At the r2SCAN-D4/SMD//B3LYP-D4 with 12 explicit outer waters level, aqueous dissociation ([Fe(C<sub>3</sub>H<sub>3</sub>O<sub>4</sub>)(H<sub>2</sub>O)<sub>5</sub>]^2+ = [Fe(C<sub>3</sub>H<sub>2</sub>O<sub>4</sub>)(H<sub>2</sub>O)<sub>4</sub>]^+ + H<sub>2</sub>O + H^+) (ligand, in any protonation state: malonate) (remark: the same calculation in ωB97M-V/SMD missed its lab check; the method's mean absolute error on like measurements is 2.6 log units) shows an ionisation constant pKa at 25 °C of -4.0.